Simulation summary

Hf2ZrSnS8 (#1)
functional: r2SCAN+D3(BJ)
enthalpy of formation: -1.51 eV atom⁻¹

LaPtGa5 (#123)
functional: DFT-LDA
remark: doubtful: it includes the strain energy of another functional's geometry
enthalpy of formation: -0.60 eV atom⁻¹

Pt7Sn (Fm-3m)
functional: HSE06 hybrid DFT
remark: doubtful: it includes the strain energy of another functional's geometry
enthalpy of formation: -0.27 eV atom⁻¹

Ni4V2Ge5 (Ibam)
functional: r2SCAN+rVV10
remark: doubtful: it includes the strain energy of another functional's geometry
enthalpy of formation: -0.16 eV atom⁻¹

C3H3N7O3 (#2)
functional: HSE06+D3(BJ)
remark: doubtful: it includes the strain energy of another functional's geometry
enthalpy of formation: 0.06 eV atom⁻¹

Ag12In3Au (#42)
functional: AM05
remark: doubtful: it includes the strain energy of another functional's geometry
enthalpy of formation: -0.07 eV atom⁻¹

Cu2HfTe3 (#12)
functional: SevenNet-0 (machine-learned potential)
enthalpy of formation: -0.49 eV atom⁻¹

MoTi2S4Se2 (#164)
functional: rev-vdW-DF2
enthalpy of formation: -1.11 eV atom⁻¹

Co2RuSi2 (#160)
functional: HSE06 hybrid DFT
remark: doubtful: it includes the strain energy of another functional's geometry
enthalpy of formation: -0.31 eV atom⁻¹

ordered GeSe0.5Te0.5 (#8)
functional: SevenNet-0 (machine-learned potential)
enthalpy of formation: -0.18 eV atom⁻¹

MnRu4Pb3 (I4/mmm)
functional: DFT (PBEsol)
enthalpy of formation: 0.44 eV atom⁻¹

SbBPAs (#160)
functional: BEEF-vdW
enthalpy of formation: 0.01 eV atom⁻¹

La4AsSe3 (#166)
functional: OFR2
remark: doubtful: it includes the strain energy of another functional's geometry
enthalpy of formation: -2.07 eV atom⁻¹

CuTeAsSe (#160)
functional: PET-MAD-S 1.6 (machine-learned potential)
enthalpy of formation: 0.02 eV atom⁻¹

BaCuSb (#194)
functional: vdW-DF-cx
enthalpy of formation: -0.71 eV atom⁻¹

BeCdHgS3 (Cm)
functional: PET-MAD-S 1.6 (machine-learned potential)
enthalpy of formation: -0.73 eV atom⁻¹

BaAg2GeSe2Te2 (#42)
functional: DFT-LDA
remark: doubtful: it includes the strain energy of another functional's geometry
enthalpy of formation: -0.52 eV atom⁻¹

RuCo2Pt5Ni2 (#10)
functional: HSE06 hybrid DFT
remark: doubtful
enthalpy of formation: -0.34 eV atom⁻¹

WPd8 (#139)
functional: r2SCAN meta-GGA
enthalpy of formation: -0.11 eV atom⁻¹

AsFBr2 (#8)
functional: HSE06+D3(BJ)
remark: doubtful: it relaxed to a cell whose proportions differ from the given one's by over 8%
enthalpy of formation: -1.12 eV atom⁻¹

Ru2AgNiAl4 (#99)
functional: LAK
remark: doubtful: it includes the strain energy of another functional's geometry
enthalpy of formation: -0.53 eV atom⁻¹

NaAlSiO4 (#82)
functional: HSE06 hybrid DFT
enthalpy of formation: -2.90 eV atom⁻¹
experiment: Na2Al2Si2O8 (phase not stated): formation enthalpy -1006.2 kcal/mol (298 K, crystalline, not glass)

InB5P3Sb3 (#156)
functional: DFT (PBEsol)
enthalpy of formation: 0.11 eV atom⁻¹

SrMoAsO2 (#123)
functional: DFT (PBEsol)
enthalpy of formation: -1.48 eV atom⁻¹